Calculated properties

K3MgPu2O9 (Cm)
functional: r²SCAN+U
calculated smallest valence-to-conduction band separation at the same k-point: 1.15 eV
calculated SOC-corrected band gap: 0.73 eV